{"formula": "Y2ZrZn", "sg": "P4/mmm", "xc": "DFT-r2SCAN", "bare plasma frequency ω_pl [eV]": 2.37, "r.m.s. Fermi speed [×10⁵ m/s]": 2.82, "figure of merit ρ_0λ [×10⁻¹⁶ Ω m²]": 26.6, "smallest intraband plasma frequency [eV]": 1.94, "maximum plasma energy ħω_p [eV]": 2.55, "ρ × λ (best axis) [×10⁻¹⁶ Ω m²]": 22.8}
{"formula": "tetragonal TiSiS", "sg": "P4/nmm, #129", "xc": "DFT-r2SCAN", "ΔE_f [eV/atom]": -1.07}
{"formula": "tetragonal ZnMgBaSi2", "sg": "I-4m2, #119", "xc": "DFT-r2SCAN", "remark": "metallic, and in good metals electrons carry most of the heat", "bulk/shear modulus ratio": 1.30, "longitudinal acoustic velocity [km s⁻¹]": 5.28, "shear-wave speed c_s [km s⁻¹]": 3.25, "average sound velocity [km s⁻¹]": 3.59, "Debye temperature T_D [K]": 381, "theoretical minimum κ_L [W/mK]": 0.83}
{"formula": "orthorhombic Ti6BaO11", "sg": "Cmc21, #36", "xc": "r2SCAN+U", "magnetic moment [μ_B/atom]": 0.00}